Q: What does HSEsol give for SiAs (No. 58) (external pressure of 8 GPa)?
A: The near-Fermi-level density of states (DOS, window half-width ≈ 0.2 eV) is 0.118 states/eV per atom.

Task: estimate the rSCAN result for AgAuSn (F-43m).
Answer: near-Fermi-level density of states (DOS, window half-width ≈ 0.2 eV) 0.362 states/eV per atom and mean Fermi speed 11.44 10⁵ m/s

Task: estimate the HSE06 result for W2C (P-31m) (-0.8% uniaxial strain along [0001]).
Answer: near-Fermi-level density of states (DOS, window half-width ≈ 0.2 eV) 0.424 states/eV per atom

Q: What does MS-PBEl give for Mg₂Au₃Ag₄ (No. 12) (external pressure of 10 GPa)?
A: The near-Fermi-level density of states (DOS, window half-width ≈ 0.2 eV) is 0.223 states/eV per atom.

Task: estimate the LDA result for Co₄Rh (No. 87) (external pressure of 8 GPa).
Answer: near-Fermi-level density of states (DOS, window half-width ≈ 0.2 eV) 1.829 states/eV per atom, near-E_F spin polarization 2.18 % and largest local spin magnetic moment μ_spin 1.335 Bohr magnetons

Task: estimate the rev-vdW-DF2 result for TaS₂ (No. 166) (-1% uniaxial strain parallel to [0001]).
Answer: near-Fermi-level density of states (DOS, window half-width ≈ 0.2 eV) 0.507 states/eV per atom, elastic strain energy 0.424 meV atom⁻¹ and uniaxial tensile stress (negative in compression) -0.567 GPa

Q: What does BLYP give for Mn₂IrNi₃Ga₂ (No. 115)?
A: The near-Fermi-level density of states (DOS, window half-width ≈ 0.2 eV) is 0.525 states/eV per atom, the near-E_F spin polarization is -14.29 % and the largest local spin magnetic moment μ_spin is 3.419 Bohr magnetons.

Task: estimate the LAK result for WC-type NbN ([11-20], [1-100] shear strain component = +1.5%).
Answer: near-Fermi-level density of states (DOS, window half-width ≈ 0.2 eV) 0.057 states/eV per atom, elastic strain energy 1.452 meV atom⁻¹ and stress in shear 2.760 GPa

Q: What does LAK give for La₂Ni₄CuSi₃ (No. 115)?
A: The near-Fermi-level density of states (DOS, window half-width ≈ 0.2 eV) is 0.644 states/eV per atom.

Task: estimate the LDA result for rutile NbO2 (P42/mnm).
Answer: near-Fermi-level density of states (DOS, window half-width ≈ 0.2 eV) 0.494 states/eV per atom and E − E(I41/a) 19.32 meV atom⁻¹

Task: estimate the PBEsol result for AgCu7 (P-6m2) (at 9 GPa).
Answer: near-Fermi-level density of states (DOS, window half-width ≈ 0.2 eV) 0.313 states/eV per atom

Q: What does WC give for Ti₅MoRu₄ (No. 123)?
A: The near-Fermi-level density of states (DOS, window half-width ≈ 0.2 eV) is 0.548 states/eV per atom.

Q: What does PBEsol give for TaCo₂ (No. 227) (remark: doubtful)?
A: The near-Fermi-level density of states (DOS, window half-width ≈ 0.2 eV) is 1.399 states/eV per atom.

Q: What does WC give for BaPd₂Sb₂ (No. 139) (+3.6% uniaxial strain parallel to [100])?
A: The near-Fermi-level density of states (DOS, window half-width ≈ 0.2 eV) is 0.431 states/eV per atom.

Task: estimate the r2SCAN result for In3PSb2 (Cm) (remark: doubtful: the cells may differ in a second way, such as a distortion that only some of them made, so their differences needn't come from the stated change).
Answer: near-Fermi-level density of states (DOS, window half-width ≈ 0.2 eV) 0.306 states/eV per atom

Task: estimate the r2SCAN result for PtCuAl (No. 74) (external pressure of 2.5 GPa).
Answer: near-Fermi-level density of states (DOS, window half-width ≈ 0.2 eV) 0.362 states/eV per atom

Q: What does r2SCAN+rVV10 give for ScGeSbTe₄ (No. 160)?
A: The near-Fermi-level density of states (DOS, window half-width ≈ 0.2 eV) is 0.095 states/eV per atom.

Task: estimate the HSE12s result for Sn₃Te₄ (No. 166).
Answer: near-Fermi-level density of states (DOS, window half-width ≈ 0.2 eV) 0.186 states/eV per atom

Q: What does PBEsol give for Hf3TaMn4 (P4/mmm)?
A: The near-Fermi-level density of states (DOS, window half-width ≈ 0.2 eV) is 1.028 states/eV per atom and the near-E_F spin polarization is -19.12 %.

Q: What does PBEsol give for Rh₄Co₅ (No. 139)?
A: The near-Fermi-level density of states (DOS, window half-width ≈ 0.2 eV) is 1.529 states/eV per atom, the near-E_F spin polarization is -11.47 % and the largest local spin magnetic moment μ_spin is 1.638 Bohr magnetons.

Task: estimate the r2SCAN result for Y₃Pd₂Cd₄ (No. 12).
Answer: near-Fermi-level density of states (DOS, window half-width ≈ 0.2 eV) 0.444 states/eV per atom

Task: estimate the HSE06 result for TaV₅ (No. 164).
Answer: near-Fermi-level density of states (DOS, window half-width ≈ 0.2 eV) 1.095 states/eV per atom

Q: What does PBEsol give for La4SbAs2Te (P2/m)?
A: The near-Fermi-level density of states (DOS, window half-width ≈ 0.2 eV) is 0.320 states/eV per atom, the Voigt–Reuss–Hill shear modulus is 36.75 GPa, the Hill-averaged Young's modulus is 92.98 GPa, the VRH Poisson's ratio is 0.265, the longitudinal wave velocity of the polycrystalline aggregate is 4.220 km/s and the v_t (polycrystal) is 2.386 km/s.

Task: estimate the TM result for Ti₄SnC₂Se (No. 187) (external pressure of 10 GPa).
Answer: near-Fermi-level density of states (DOS, window half-width ≈ 0.2 eV) 0.395 states/eV per atom

Task: estimate the PBEsol result for Pt2Pd3Ni3 (Pmmm).
Answer: near-Fermi-level density of states (DOS, window half-width ≈ 0.2 eV) 1.576 states/eV per atom, near-E_F spin polarization -50.52 %, Voigt–Reuss–Hill shear modulus 84.99 GPa, Hill-averaged Young's modulus 226.7 GPa, largest local spin magnetic moment μ_spin 0.751 Bohr magnetons and VRH Poisson's ratio 0.334

Task: estimate the r2SCAN result for AlB₄NP₄ (No. 160) (external pressure of 20 GPa).
Answer: near-Fermi-level density of states (DOS, window half-width ≈ 0.2 eV) 0.182 states/eV per atom

Q: What does MGGAC give for Au3AgIn3Sb2 (I-4m2) (-3% biaxial strain in the (110) plane, other dimensions held)?
A: The near-Fermi-level density of states (DOS, window half-width ≈ 0.2 eV) is 0.257 states/eV per atom.

Q: What does PBEsol give for Ca₅Pb₄Al (No. 123) (external pressure of 1 GPa)?
A: The near-Fermi-level density of states (DOS, window half-width ≈ 0.2 eV) is 0.384 states/eV per atom.

Task: estimate the PBEsol+SOC result for Ni₂Co₃ (No. 139).
Answer: near-Fermi-level density of states (DOS, window half-width ≈ 0.2 eV) 1.067 states/eV per atom, largest local spin magnetic moment μ_spin 1.654 Bohr magnetons and highest atom-resolved orbital moment m_L in absolute value 0.070 Bohr magnetons

Task: estimate the revTPSS result for CeLaCd₃Pb₃ (No. 115).
Answer: near-Fermi-level density of states (DOS, window half-width ≈ 0.2 eV) 1.171 states/eV per atom

Task: estimate the rev-vdW-DF2 result for 2H-VS₂ (No. 194) ([1-100], [0001] shear strain component = +3.6%).
Answer: near-Fermi-level density of states (DOS, window half-width ≈ 0.2 eV) 0.567 states/eV per atom, near-E_F spin polarization -34.89 %, largest local spin magnetic moment μ_spin 0.697 Bohr magnetons, elastic strain energy 0.717 meV atom⁻¹ and stress in shear 0.349 GPa

Q: What does OFR2 give for PdAl3Bi3 (I4mm) (on the lattice of PdIn3Bi3) (remark: doubtful: a control may not isolate what it is meant to, or may not be quite as described)?
A: The near-Fermi-level density of states (DOS, window half-width ≈ 0.2 eV) is 0.576 states/eV per atom.